Computed values

We ran r²SCAN on the Nb_Zr-Si_Zr complex in monoclinic zirconia (P21/c) (charge -1, C1 symmetry, local vibrational mode: the highest of 2, mainly a stretch of O-Si) (remark: its lab check passed, but had no case like this) and found that its isotope shift of the harmonic wavenumber (³⁰Si in place of ²⁸Si at the defect's Si) is -5.5 cm-1 and its isotope shift of the harmonic wavenumber (¹⁸O in place of ¹⁶O at an O 1.64 Å from the defect's Si) is -37.9 cm-1.
We ran PBEsol ΔSCF on r²SCAN+rVV10 geometries on a surface Al atom (bonded to 4 O and F; 6.3 Å below the adsorbate-free surface's top heavy atom) beside reacted AlMe3 (split into C2H6Al (on F) and CH3 (on Al)) on amorphous Al2O3 surface with F at an areal density of 7.2 atoms/nm² (surface coverage 0.90 nm⁻²) (remark: its lab check passed, but had no case like this; one small patch, and a learned potential made the glass; the surface is metastable, as it has a lower form; other products may be lower) and found that its core-level Al 2p3/2 binding-energy shift (relative to the substrate's own line) is -0.44 eV.
We ran transition-state theory on r²SCAN+rVV10 on MoCl5 adsorbed on a full inhibitor layer of 1,2-ethanedithiol (bound by ethanedithiol + NH2* → C2H5S2* + NH3; 3.4 per nm²) on a-Si3N4 surface bearing 4.3 NH2 groups and 4.3 NH groups per nm² (at a gas pressure of 10 Pa, in a 1.16 nm² simulation cell) (remark: not checked against measurements; one patch of a glass that a learned potential made; the reference layer relaxed to a lower form; the slab has a lower form; with estimated vibrations) and found that its log10 of the equilibrium fractional coverage by the intact molecule, ignoring reactions (400 °C) is -6.1.
We ran r²SCAN+rVV10 with HSE06 band edges on Sn on P's site in In4AsP3 (P-43m) (an ordered alloy) (remark: this method missed its lab check on levels) and found that its zero phonon line (electron capture at charge 0) is 0.63 eV.
We ran rev-vdW-DF2//r²SCAN+rVV10 on PH3 adsorbed on Si(100)-(2×1), with one OH and one H on each dimer, and every OH on the same side of the row (coverage 0.85 per nm², intact) (remark: not checked against measurements) and found that its adsorption energy (negative if bound) is -0.33 eV.
We ran scalar-relativistic r²SCAN on an isolated neutral Cu–Sn atom pair (lowest-energy state found, ratio of the interatomic potential to the unscreened nuclear repulsion) (remark: not checked against measurements) and found that its screening function (0.7 Å apart) is 0.0224, its screening function (0.8 Å apart) is 0.0157, its screening function (0.9 Å apart) is 0.0111, its screening function (1 Å apart) is 0.00774, its screening function (1.1 Å apart) is 0.00526 and its screening function (1.2 Å apart) is 0.00354.
We ran HSE06+rVV10 on r²SCAN+rVV10 geometries on one palladium atom on an unsupported 1T-TiS2 monolayer with two sulfur vacancies, one on each side, at the closest possible distance (remark: the same calculation in r2SCAN+rVV10 missed its lab check; includes a lasting relaxation of the sheet; the empty opening is metastable) and found that its binding energy (at its deepest site, against the free atom, positive if bound) is 3.49 eV, its energy relative to the free atom (at the transition state for passing through) is -2.90 eV, its energy relative to an adatom on the pristine sheet (at its deepest site) is -0.36 eV and its energy relative to an adatom on the pristine sheet (at the transition state for passing through) is 0.23 eV.
When hafnium oxide (P21/c) (baddeleyite-type, a < b < c setting, β = 100°, [001] compression with zero transverse and shear stresses) is calculated with GGA-PBEsol, the true compressive stress (at 0.8% compressive strain) is 1.51 GPa, the true compressive stress (at 2% compressive strain) is 3.69 GPa, the true compressive stress (at 4% compressive strain) is 7.18 GPa, the true compressive stress (at 6% compressive strain) is 10.6 GPa, the true compressive stress (at 8% compressive strain) is 13.8 GPa and the true compressive stress (at 10% compressive strain) is 16.5 GPa.
We ran ωB97X-D3(BJ) on gaseous CoCp(CO)2⁻ (doublet, anion of: dicarbonyl(cyclopentadienyl)cobalt) and found that its zero-point energy is 2.639 eV.
We ran r²SCAN+rVV10 on one CO2 molecule in densified vitreous SiO2 (TS geometry at one supercell's bottleneck, ringed by 9 Si and 9 O atoms and centred 1.95 Å from the nearest atom of the empty host, with a closest C–O contact of 2.35 Å) (remark: the glass is a bond-switching model) and found that its harmonic wavenumber of the guest with the glass held still (highest mode) is 2420 cm-1, its harmonic wavenumber of the guest with the glass held still (2nd highest mode) is 1350 cm-1, its harmonic wavenumber of the guest with the glass held still (3rd highest mode) is 620 cm-1, its harmonic wavenumber of the guest with the glass held still (4th highest mode) is 590 cm-1, its harmonic wavenumber of the guest with the glass held still (5th highest mode) is 320 cm-1 and its harmonic wavenumber of the guest with the glass held still (6th highest mode) is 250 cm-1.
We ran RPBE ΔSCF on r²SCAN+rVV10 geometries on a W atom (in Cl4W; bonded to 4 Cl, and to 3 Mo of the surface) of the adsorbed product of the step WCl5 → WCl4* + Cl* on bare Mo(110) (coverage 0.89 per nm²) (remark: its lab check passed, but had no case like this; its calibration, in a metal, may not carry over; the product may have lower forms; less sure for a transition metal in a compound) and found that its core-level W 4f7/2 binding energy (from the Fermi level, calibrated to one measured line) is 31.57 eV.
We ran HSE06-D3//r²SCAN+rVV10 on oxygen atom adsorbed on the clean (10-10) facet of GaN (coverage of 1.01 nm⁻²) (remark: not checked against measurements) and found that its adsorption energy (negative if bound) is -3.14 eV and its adsorption energy (against half a free O2 molecule) is -0.42 eV.